Crystal & Space group & System & Theory & Remark & Density of states within about 0.4 eV of the Fermi level [states/eV per atom] \\
\hline
WSn3S4Se4 & R3m & Cl substituting for S (next to 3 Sn), 1 in 8 & r2SCAN meta-GGA & doubtful: the average over energy may be far from the value at the Fermi level itself, and can even change the other way & 0.327 \\